First-principles data

trigonal Mg3Hg3Se5Te (space group P3m1, trigonal); PBEsol; elastic constant C44 11.92 GPa; Poisson's ratio from the Hill-averaged bulk and shear moduli 0.368; longitudinal wave speed cL in a polycrystal 3.339 km s⁻¹; speed of sound (shear waves, polycrystal) 1.526 km s⁻¹; Debye temperature from elastic constants 167.5 K